First-principles data

| Compound | Case | Functional | Remark | Result |
|---|---|---|---|---|
| amorphous InZnO_x (In/Zn = 5/1) | In atom (bonded to 5 O; 2.80 Å from the defect) at interstitial H (charge -1; as a hydroxyl; nearest metals Zn at 2.5 Å, Zn at 2.6 Å, In at 2.7 Å, In at 2.7 Å and In at 2.8 Å) | HSE06 on r²SCAN geometries | such values missed their lab check, which had only other elements; a learned potential made the glass; it may ionize in a larger cell; metals trap two of the electrons, and in HSE06 such forms are almost never as stable as charge +1 | indium-115 quadrupolar coupling C_Q -323 MHz |
| amorphous oxide with a metal composition of In:Ga:Zn = 2:3:1 | In atom (bonded to 6 O at 2.07 to 2.36 Å) (the higher in coupling of 2 such), melt-quench model no. 6, without defects | HSE06 on r²SCAN geometries | such values missed their lab check, which had only other elements; a learned potential made the glass; the sign means little, as η is near 1 | indium-115 quadrupolar coupling C_Q -243 MHz |
| amorphous InGaO_x (In/Ga = 2/1) | In atom (bonded to 6 O; 3.12 Å from the defect) at an O vacancy holding two H (charge +2; as one H on metal and a hydroxyl; the missing O was bonded to 2 In and 2 Ga; nearest metals Ga at 1.8 Å, Ga at 1.9 Å, In at 2.7 Å, In at 3.2 Å and Ga at 3.5 Å) | r²SCAN | such values missed their lab check, which had only other elements; a learned potential made the glass; includes a lasting rearrangement of the glass | indium-115 quadrupolar coupling C_Q -319 MHz; quadrupole asymmetry parameter η 0.22 |
| amorphous oxide with a metal composition of In:Ga:Zn = 2:1:3 | In atom (with a share of the trapped electrons; neighbours O at 2.17, 2.31, 2.37 and 2.47 Å; nearest metal Zn at 3.21 Å; 1.79 Å from the defect) at an O vacancy with one H 2.6 Å away (charge -1; as H on metal; the missing O was bonded to 3 In and 1 Zn; the metals nearest to the vacant site are In at 1.8 Å, Zn at 2.3 Å, In at 2.3 Å, In at 2.6 Å and Zn at 2.8 Å) | LAK on r²SCAN geometries | such values missed their lab check, which had only other elements; a learned potential made the glass; it may ionize in a larger cell; metals trap two of the electrons, and in HSE06 such forms are almost never as stable as charge +1 | indium-115 quadrupolar coupling C_Q -315 MHz; quadrupole asymmetry parameter η 0.16 |
| amorphous In2O3 | In atom (bonded to 6 O at 2.13 to 2.45 Å), melt-quench model no. 7, without defects | r²SCAN | such values missed their lab check, which had only other elements; a learned potential made the glass | indium-115 quadrupolar coupling C_Q -167 MHz; quadrupole asymmetry parameter η 0.56 |
| amorphous In-Ga oxide (In:Ga = 1:1) | In atom (bonded to 5 O at 2.07 to 2.21 Å), defect-free, quenched sample 5 | HSE06 on r²SCAN geometries | such values missed their lab check, which had only other elements; a learned potential made the glass | indium-115 quadrupolar coupling C_Q 308 MHz |
| amorphous In-Zn oxide (In:Zn = 1:2) | In atom (bonded to 6 O at 2.09 to 2.30 Å), defect-free, quenched sample 4 | r²SCAN | such values missed their lab check, which had only other elements; a learned potential made the glass | indium-115 quadrupolar coupling C_Q -154 MHz; quadrupole asymmetry parameter η 0.71 |
| amorphous InGaO_x (In/Ga = 3/1) | In atom (bonded to 5 O; 3.45 Å from the defect) (the higher in coupling of 2 such) at an O vacancy with one H 3.7 Å away (charge -1; as H on metal; the missing O was bonded to 2 In and 1 Ga; the metals nearest to the vacant site are In at 2.0 Å, In at 2.0 Å, In at 3.4 Å, In at 3.4 Å and In at 3.5 Å) | HSE06 on r²SCAN geometries | such values missed their lab check, which had only other elements; a learned potential made the glass; metals trap two of the electrons, and in HSE06 such forms are almost never as stable as charge +1 | indium-115 quadrupolar coupling C_Q 292 MHz |